{"compound": "ordered Cd₀.₇₅Zn₀.₂₅S₀.₇₅Te₀.₂₅", "space_group": "P3m1", "method": "Stillinger-Weber (force field)", "remark": "without LO-TO splitting", "ω_max(Γ) [cm-1]": 439}
{"compound": "CdZn₂O₃", "space_group": "Cc", "system": "neutral hydrogen interstitial defect, 36-atom supercell, referenced to the pure elements", "method": "DFT-PBEsol", "ΔEf [eV]": 0.10}
{"compound": "zinc-blende SiGe", "space_group": "F-43m", "system": "V substituting for Si, 1 in 27", "method": "DFT-r2SCAN", "a [Å]": 5.555, "mean dopant–neighbour distance over the 4 closest atoms [Å]": 2.451, "relative change in volume per atom [%]": 0.552}
{"compound": "LiSrCuF₆", "space_group": "P312", "system": "neutral helium interstitial defect, cell size N_atoms = 27", "method": "DFT-HSE06", "calculated maximum bandgap in the neighbourhood of the Fermi energy [eV]": 4.905, "calculated electronic gap between occupied and empty levels [eV]": 4.185, "net spin magnetisation per cell [μ_B]": 6, "maximum local spin moment [μ_B]": 1.315}
{"compound": "CaSb₂", "space_group": "Fddd", "system": "substitutional bismuth on the antimony site (next to 4 Ca and 8 Sb), 1/16 substitution", "method": "OFR2", "remark": "doubtful", "density of states within about 0.4 eV of the Fermi energy [states/eV per atom]": 0.307}
{"compound": "BaIn3Bi2", "space_group": "C2/m", "method": "HISS", "calculated bandgap [eV]": 0.00}
{"compound": "ordered Mg₀.₂Zn₀.₈", "space_group": "C2/m", "system": "neutral antisite zinc on the magnesium sublattice, cell size N_atoms = 30", "method": "DFT-HSE06", "density of states within about 0.4 eV of the Fermi energy [states/eV per atom]": 0.265}
{"compound": "CaAl₂O₄", "space_group": "P2₁/m", "system": "substitutional cadmium on the calcium site, 1/4 substitution", "method": "DD-r2SCANH", "calculated maximum bandgap in the neighbourhood of the Fermi energy [eV]": 7.427, "calculated electronic gap between occupied and empty levels [eV]": 7.427}
{"compound": "Li₂CaI₄", "space_group": "C2/m", "system": "(110) surface plane, film 13.0 angstroms in thickness", "method": "DFT-r2SCAN", "surface formation energy [J/m²]": 0.19}
{"compound": "UNi₄Pt", "space_group": "R3m", "method": "rVV10", "calculated bandgap [eV]": 0.00}
{"compound": "Ga₂AlAs₃", "space_group": "P31m", "method": "GAM", "remark": "doubtful", "⟨ε∞⟩": 11.10, "zero-frequency electronic refractive index (directional average)": 3.332}
{"compound": "Li₂CdSb", "space_group": "Fm-3m", "system": "(110) surface plane, film 7.1 angstroms in thickness", "method": "DFT-r2SCAN", "density of states within about 0.2 eV of the Fermi energy [states/eV per atom]": 0.299}
{"compound": "PtAg₃Cu₄", "space_group": "Pmm2", "system": "substitutional palladium on the copper site (site 1 of 4), dopant: Pd, 6.25%", "method": "DFT-r2SCAN", "a [Å]": 3.917, "unit-cell edge length b [Å]": 3.946, "cell length c [Å]": 7.410, "mean dopant–neighbour distance over the 12 closest atoms [Å]": 2.716, "relative change in volume per atom [%]": 0.887}
{"compound": "Cu5In", "space_group": "P-62m", "system": "(10-10) surface, 7.9 Å film", "method": "DFT-r2SCAN", "surface formation energy [J/m²]": 1.61}
{"compound": "L12 CrNi3", "space_group": "Pm-3m", "method": "DFT-PBEsol", "net spin moment [Bohr magnetons per atom]": 0.54}
{"compound": "Nb₃MoCo₄Si₄", "space_group": "Pm", "method": "DFT-r2SCAN", "ΔEf [eV per atom]": -0.63}
{"compound": "CaIn2Bi2", "space_group": "P63/mmc", "system": "(10-10) surface, 8.0 Å film", "method": "DFT-r2SCAN", "surface formation energy [J/m²]": 0.68}
{"compound": "Rh4AlGa3Ge2", "space_group": "Cm", "method": "DFT-r2SCAN", "mean separation ⟨d⟩ between gallium and its 11 closest neighbors [Å]": 2.788, "mean separation ⟨d⟩ between aluminum and its 11 closest neighbors [Å]": 2.768}
{"compound": "YRe₄Si₂", "space_group": "P4₂/mnm", "system": "(001) surface plane, film 10.3 angstroms in thickness", "method": "DFT-HSE06", "calculated bandgap [eV]": 0.00}
{"compound": "ordered CdSn₀.₅Ge₀.₅As₂", "space_group": "P-42m", "method": "DFT-r2SCAN", "volumetric mass density [g/cm^3]": 5.527, "average nearest-neighbor distance ⟨dNN⟩ [Å]": 2.540, "mean separation ⟨d⟩ between germanium and its 4 closest neighbors [Å]": 2.483, "mean separation ⟨d⟩ between tin and its 4 closest neighbors [Å]": 2.647}
{"compound": "Pt₃SeS₅", "system": "sheet", "method": "DFT-HSE06", "remark": "doubtful", "ionisation energy [eV]": 6.68}
{"compound": "ordered Cs₀.₅Li₀.₅I", "space_group": "P4/nmm", "system": "(100) surface plane, film 11.0 angstroms in thickness", "method": "PBEsol+SOC", "surface formation energy [J/m²]": 0.12}
{"compound": "CrCo₇", "space_group": "Fm-3m", "method": "DFT-r2SCAN", "a [Å]": 7.078}
{"compound": "Ta2GaC MAX phase", "space_group": "P63/mmc", "system": "Y substituting for Ta, 1 in 16", "method": "DFT-r2SCAN", "a [Å]": 3.131, "cell length c [Å]": 13.62, "mean dopant–neighbour distance over the 3 closest atoms [Å]": 2.377, "relative change in volume per atom [%]": 2.031}